Calculated properties

compound  space group  method  density of electronic states g(E) within roughly 0.4 eV on either side of the Fermi level [states/eV per atom]  mixing energy relative to Ti3C2N and V3C2N in the Immm structure [meV/atom]
monoclinic V2TiC2N  C2  SOGGA11  0.596  9.243